DFT-r2SCAN gives monoclinic lanthanum stannate [#14] a mass density of 6.26 g/cm3, an energy relative to competing phases of 196 meV atom⁻¹ and a cohesive energy of 5.73 eV/atom.
DFT-PBEsol predicts that tetragonal AlInPd2(001) [#123] has a work function φ of 3.75 eV.
DFT-r2SCAN gives trigonal GaPd3Sc2(10-14) [#164] a work function φ of 3.83 eV.
r²SCAN+rVV10 gives cubic BiRhTe(210) [#198] a surface energy of 1.22 J/m².
Boltzmann equation in r²SCAN+rVV10 gives chalcopyrite cadmium silicon arsenide [#122] a proportion of κ_L due to wave-like phonon tunnelling at 300 K (Boltzmann equation, r2SCAN) of 1.54 %, a κ_ph anisotropy ratio (max/min, 300 K, r2SCAN-BTE) of 1.13, a minimum over directions of the lattice thermal conductivity κ_l at 300 K from r2SCAN Boltzmann transport of 6.83 W/(m K), an average phonon broadening relative to mode frequency at 300 K from the BTE with the r2SCAN functional of 1.01 % and a κ_l,avg (300 K, phonon BTE, r2SCAN) of 7.41 W/(m K).
r²SCAN, of the electrons alone, at long wavelengths gives orthorhombic Au2BaSe4Si [#20] a refractive index anisotropy (Δn) of 0.323 and a n of 2.652.
r²SCANh predicts that langasite-type Al3O14Si2Sr3Ta has an average volume per atom of 12.7 Å^3/atom.
DFT-r2SCAN gives gamma''-NbNi3 [#139] a shear modulus of 97 GPa and a modulus of elasticity of 254 GPa.
PBEsol, with HSE06's band energies gives tetragonal Cd2InNaTe4 [#121] a percentage of n-type resistivity due to acoustic-phonon scattering, rounded to the nearest 5% of 0.00 %, an electron transport relaxation time τ_e of 56 fs, a μ_e (best axis, full e–ph matrix elements) of 660 cm2/V·s, an absolute value of the Seebeck coefficient S at n = 10¹⁸ cm⁻³ (n-type, same model) of 240 μV/K, a HSE06 electron DOS effective mass of 0.14 mₑ and an in-plane (basal) mobility of electrons in a uniaxial crystal of 640 cm2/V·s.
DFT-r2SCAN gives cubic Cu7Ni [#225] an E_f of 0.01 eV/atom.
r²SCAN+U with the gap of HSE06, with independent particles gives orthorhombic MgO3V [#63] a film k at 193 nm of 0.15 and a 193 nm refractive index (RI) of the film of 2.40.
HSE06+D3 gives orthorhombic Bi5Nb3O15 [#30] a calculated minimum vertical gap between the valence and conduction bands of 2.71 eV, a calculated band gap with SOC of 2.80 eV, a mass density of 8.18 g/cm3 and an energy relative to competing phases of 14 meV atom⁻¹.
anisotropic Eliashberg theory in r²SCAN gives orthorhombic NTi3Zn [#63] an anisotropic Eliashberg T_c (r2SCAN, with any spin-orbit correction) of 0.4 K.
DD-r²SCANH with spin-orbit coupling predicts that monoclinic AgCdInS3 [#8] has a DD-r²SCANH E_g(min. direct) − E_g(fundamental) of 0.00 eV.
DFT-r2SCAN predicts that the (10-13) surface of Sr2Ga3Sn [P3m1] has a surface energy of 0.79 J/m².
DFT-r2SCAN predicts that rhombohedral Ba3Er4O9(10-17) [#155] has a surface energy of 1.08 J/m².